Simulation summary

Calculations on Si-Sr-Na-O glass (cation ratio Si:Sr:Na = 78:16:6) with r2SCAN+rVV10 (remark: a learned potential made the glass) yield a mass density of 2.667 g/cc, a Young's modulus E of 59.5 GPa, an average cation CN of 4.44, a mean bond length of 1.899 Å and a ΔE_f of -3.02 eV atom⁻¹.